DFT results

Task: estimate the r²SCAN result for the (100) surface of ordered Hf0.5Zr2.5C2 [C2/m, #12] (20.8 Å slab).
Answer: average nearest-neighbour interatomic distance 2.268 Å, extent of the slab's atomic coordinates along the surface normal 18.64 Å and shortest interatomic distance 2.198 Å

Task: estimate the r²SCAN result for the (100) surface of La3PtTe2 [I4/mmm] (6.7 Å film).
Answer: average nearest-neighbour interatomic distance 2.992 Å, extent of the slab's atomic coordinates along the surface normal 4.730 Å and shortest interatomic distance 2.758 Å

Q: What does PBEsol give for a (100)-cut slab of BiAlO3 (slab thickness of about 8 Å, indexed in the ordered cell, Bi atoms nearest the surface replaced with La)?
A: The average nearest-neighbour interatomic distance is 1.974 Å, the geometric thickness (center to center of the outermost atoms) is 7.348 Å and the first-neighbor distance from a substitutional site to the film's host atoms is 2.347 Å.

Q: What does r²SCAN give for the (111) surface of Pd2P [Fm-3m, #225] (9.8 Å slab)?
A: The average nearest-neighbour interatomic distance is 2.421 Å, the extent of the slab's atomic coordinates along the surface normal is 7.752 Å and the shortest interatomic distance is 2.396 Å.

Q: What does r²SCAN give for the (11-20) surface of TaV3Ga2C2 [P3m1] (7.4 Å film)?
A: The average nearest-neighbour interatomic distance is 2.145 Å, the extent of the slab's atomic coordinates along the surface normal is 6.078 Å and the shortest interatomic distance is 1.903 Å.

Task: estimate the PBEsol result for a (100)-cut slab of MgAgCu2 (~10 Å slab cut parallel to {110} of the tetragonal parent structure, with In occupying the outermost Ag sites).
Answer: average nearest-neighbour interatomic distance 2.643 Å, geometric thickness (center to center of the outermost atoms) 8.321 Å and first-neighbor distance from a substitutional site to the film's host atoms 2.710 Å

Q: What does PBEsol give for the (101) surface of Fe5Pt3Pd2 [P4/mmm, #123] (10.6 Å slab)?
A: The average nearest-neighbour interatomic distance is 2.534 Å, the extent of the slab's atomic coordinates along the surface normal is 10.02 Å and the shortest interatomic distance is 2.378 Å.

Task: estimate the r²SCAN result for the (11-20) surface of CuInSn [R-3m] (4.5 Å film).
Answer: average nearest-neighbour interatomic distance 2.663 Å, extent of the slab's atomic coordinates along the surface normal 2.299 Å and shortest interatomic distance 2.656 Å

Q: What does HSE06 give for the (010) surface of YMoN3 [P2_1/m, #11] (3.6 Å slab)?
A: The average nearest-neighbour interatomic distance is 1.863 Å, the extent of the slab's atomic coordinates along the surface normal is 2.201 Å and the shortest interatomic distance is 1.717 Å.

Q: What does r²SCAN give for the (110) surface of Hf2Ti3CN4 [I4mm, #107] (4.4 Å slab)?
A: The average nearest-neighbour interatomic distance is 2.087 Å, the extent of the slab's atomic coordinates along the surface normal is 2.354 Å and the shortest interatomic distance is 2.020 Å.

Task: estimate the r²SCAN result for the (101) surface of VW4Si3 [I4/mcm, #140] (6.4 Å slab).
Answer: average nearest-neighbour interatomic distance 2.498 Å, extent of the slab's atomic coordinates along the surface normal 5.164 Å and shortest interatomic distance 2.437 Å

Task: estimate the r²SCAN result for the (010) surface of Ta4W3 [Cm, #8] (8.0 Å slab).
Answer: average nearest-neighbour interatomic distance 2.642 Å, extent of the slab's atomic coordinates along the surface normal 6.351 Å and shortest interatomic distance 2.519 Å

Task: estimate the r²SCAN result for the (11-20) surface of SrMgGa4 [P-6m2] (6.6 Å film).
Answer: average nearest-neighbour interatomic distance 2.744 Å, extent of the slab's atomic coordinates along the surface normal 4.681 Å and shortest interatomic distance 2.573 Å

Task: estimate the PBEsol result for a (100)-cut slab of BaMgGa3 (thickness of about 14 Å, with substitution of the outermost Ga by Sn).
Answer: average nearest-neighbour interatomic distance 2.829 Å, geometric thickness (center to center of the outermost atoms) 12.85 Å and first-neighbor distance from a substitutional site to the film's host atoms 2.705 Å

Q: What does r²SCAN give for the (010) surface of Sc6SbSe5 [C2/m, #12] (11.6 Å slab)?
A: The average nearest-neighbour interatomic distance is 2.682 Å, the extent of the slab's atomic coordinates along the surface normal is 9.997 Å and the shortest interatomic distance is 2.583 Å.

Task: estimate the PBEsol result for the (10-10) surface of Mn5Ir [P-62m, #189] (7.6 Å slab).
Answer: average nearest-neighbour interatomic distance 2.325 Å, extent of the slab's atomic coordinates along the surface normal 6.013 Å and shortest interatomic distance 2.213 Å

Task: estimate the PBEsol result for the (10-10) surface of Sr2RhGa6 [P-3m1] (10.4 Å film).
Answer: average nearest-neighbour interatomic distance 2.685 Å, extent of the slab's atomic coordinates along the surface normal 9.043 Å and shortest interatomic distance 2.512 Å

Q: What does r²SCAN give for the (110) surface of Mg2Rh [Cmcm, #63] (12.4 Å slab)?
A: The average nearest-neighbour interatomic distance is 2.642 Å, the extent of the slab's atomic coordinates along the surface normal is 11.28 Å and the shortest interatomic distance is 2.465 Å.

Task: estimate the r²SCAN result for the (100) surface of ScNi2B2C [I4/mmm, #139] (8.4 Å slab).
Answer: average nearest-neighbour interatomic distance 1.799 Å, extent of the slab's atomic coordinates along the surface normal 6.783 Å and shortest interatomic distance 1.440 Å

Q: What does r²SCAN give for the (110) surface of IrRhZnAl [F-43m, #216] (8.4 Å slab)?
A: The average nearest-neighbour interatomic distance is 2.549 Å, the extent of the slab's atomic coordinates along the surface normal is 6.660 Å and the shortest interatomic distance is 2.513 Å.

Task: estimate the PBEsol result for the (001) surface of NaCl-type NpSb (9.2 Å slab).
Answer: average nearest-neighbour interatomic distance 3.013 Å, extent of the slab's atomic coordinates along the surface normal 6.379 Å and shortest interatomic distance 2.962 Å

Task: estimate the HSE06 result for the (110) surface of HfMoO4 [I41/amd] (5.3 Å film).
Answer: average nearest-neighbour interatomic distance 2.071 Å, extent of the slab's atomic coordinates along the surface normal 3.505 Å and shortest interatomic distance 2.016 Å

Task: estimate the PBEsol result for the (010) surface of LaBiO3 [P2_1/c, #14] (12.7 Å slab).
Answer: average nearest-neighbour interatomic distance 2.201 Å, extent of the slab's atomic coordinates along the surface normal 11.18 Å and shortest interatomic distance 2.102 Å

Task: estimate the r²SCAN result for the (110) surface of schreibersite (Fe2NiP) (12.5 Å slab).
Answer: average nearest-neighbour interatomic distance 2.229 Å, extent of the slab's atomic coordinates along the surface normal 10.82 Å and shortest interatomic distance 2.138 Å